Q: What does r2SCAN+rVV10 give for boron nitride (P63/mmc) (layered hexagonal polymorph, sheared along [1-100] on (0001) planes, other stresses relaxed)?
A: The shear-induced dilatation at 1.4% shear strain is 0.0 %, the shear-induced dilatation at 3.5% shear strain is 0.1 %, the shear-induced dilatation at 5.2% shear strain is 0.2 %, the shear-induced dilatation at 6.1% shear strain is 0.3 %, the shear-induced dilatation at 7% shear strain is 0.4 % and the shear-induced dilatation at 8.2% shear strain is 0.5 %.